Computed values

With GGA-PBEsol, we obtain for Ir2PdAl3 (space group P4/mmm, #123) (lattice fixed to that of Ir2PdGa3) a ρλ along the c-axis of 12.38 10⁻¹⁶ Ω m². Calculations on CaLa3 (space group P-6m2, #187) with r²SCAN yield a ρλ along the c-axis of 24.45 10⁻¹⁶ Ω m². With GGA-PBEsol, we obtain for AgCuIn2 (space group I4/mmm, #139) a ρλ along the c-axis of 8.458 10⁻¹⁶ Ω m². With r²SCAN, we obtain for La2PdCuGe2 (space group P-6m2, #187) (remark: doubtful: two programs disagree under PBEsol) a ρλ along the c-axis of 331.4 10⁻¹⁶ Ω m². With GGA-PBEsol, we obtain for ZrTi (space group P-6m2, #187) (1/1 superlattice) a ρλ along the c-axis of 14.09 10⁻¹⁶ Ω m². With r²SCAN, we obtain for TaNi2B2 (space group I4/mmm, #139) a ρλ along the c-axis of 5.837 10⁻¹⁶ Ω m². Calculations on TaAu (space group P4/nmm, #129) (2/2 superlattice) with r²SCAN yield a ρλ along the c-axis of 17.97 10⁻¹⁶ Ω m². With r²SCAN, we obtain for ZnAgIn (space group P4/nmm) a ρλ along the c-axis of 15.65 10⁻¹⁶ Ω m². With GGA-PBEsol, we obtain for Ti4MoAl (space group P4/mmm, #123) a ρλ along the c-axis of 48.89 10⁻¹⁶ Ω m². With r²SCAN, we obtain for Hf4RhZn (space group P4/mmm) a ρλ along the c-axis of 25.14 10⁻¹⁶ Ω m². With r²SCAN, we obtain for Rh2AgGa3 (space group P4/mmm, #123) a ρλ along the c-axis of 13.99 10⁻¹⁶ Ω m². Calculations on ZnLaSn (space group P4/nmm) (on the lattice of MgLaSn) with r²SCAN yield a ρλ along the c-axis of 31.21 10⁻¹⁶ Ω m². With r²SCAN, we obtain for TiCu4 (space group I4/m) a ρλ along the c-axis of 12.46 10⁻¹⁶ Ω m². Calculations on Ta2Ti2CN (space group P-3m1, #164) with GGA-PBEsol yield a ρλ along the c-axis of 13.38 10⁻¹⁶ Ω m². Calculations on MgRu2Ge2 (space group I4/mmm, #139) with r²SCAN yield a ρλ along the c-axis of 79.22 10⁻¹⁶ Ω m². Calculations on TiNi2Al3 (space group P4/mmm) with GGA-PBEsol yield a ρλ along the c-axis of 19.05 10⁻¹⁶ Ω m². With r²SCAN, we obtain for ScZrS (space group P4/nmm, #129) (remark: doubtful: the cell may not be fully relaxed) a ρλ along the c-axis of 56.88 10⁻¹⁶ Ω m². Calculations on Y2Ag3 (space group I4/mmm) with r²SCAN yield a ρλ along the c-axis of 14.98 10⁻¹⁶ Ω m². Calculations on RuPdP (space group P4/nmm) (on the lattice of CoPdP) with r²SCAN yield a ρλ along the c-axis of 14.92 10⁻¹⁶ Ω m². Calculations on Sc3Pt2 (space group P-3m1, #164) with r²SCAN yield a ρλ along the c-axis of 15.63 10⁻¹⁶ Ω m². With r²SCAN, we obtain for TiMoGe (space group I4/mmm, #139) a ρλ along the c-axis of 12.49 10⁻¹⁶ Ω m². Calculations on CaYB4 (space group P6/mmm, #191) with r²SCAN yield a ρλ along the c-axis of 112.7 10⁻¹⁶ Ω m². With r²SCAN, we obtain for ZrAu2Zn (space group P4/mmm, #123) a ρλ along the c-axis of 15.93 10⁻¹⁶ Ω m². With r²SCAN, we obtain for Ti2W3 (space group R-3m, #166) a ρλ along the c-axis of 7.783 10⁻¹⁶ Ω m². With GGA-PBEsol, we obtain for NbMo2 (space group P4/mmm, #123) a ρλ along the c-axis of 7.548 10⁻¹⁶ Ω m², an isotropic Poisson ratio (VRH) of 0.322, a longitudinal acoustic velocity (polycrystalline average) of 6.208 km s⁻¹, a polycrystalline transverse sound velocity of 3.183 km s⁻¹ and a Θ_D (elastic) of 421.5 K. Calculations on Co2AgAl3 (space group P4/mmm, #123) with r²SCAN yield a ρλ along the c-axis of 11.27 10⁻¹⁶ Ω m². With GGA-PBEsol, we obtain for TiNi3Zn2 (space group P4/mmm, #123) a ρλ along the c-axis of 11.30 10⁻¹⁶ Ω m². With r²SCAN, we obtain for Y3PS2 (space group P-3m1, #164) a ρλ along the c-axis of 14.33 10⁻¹⁶ Ω m². Calculations on ZrNbMo (space group I4mm, #107) with GGA-PBEsol yield a ρλ along the c-axis of 11.44 10⁻¹⁶ Ω m². Calculations on BaAuMg2Si (space group I4mm, #107) (lattice fixed to that of BaAuIn2Si) with GGA-PBEsol yield a ρλ along the c-axis of 15.53 10⁻¹⁶ Ω m². Calculations on SrZn2Ge2 (space group P-3m1, #164) (lattice fixed to that of SrSn2Ge2) with GGA-PBEsol yield a ρλ along the c-axis of 20.19 10⁻¹⁶ Ω m². With r²SCAN, we obtain for Nb2RuMo2 (space group I4/mmm) a ρλ along the c-axis of 14.19 10⁻¹⁶ Ω m².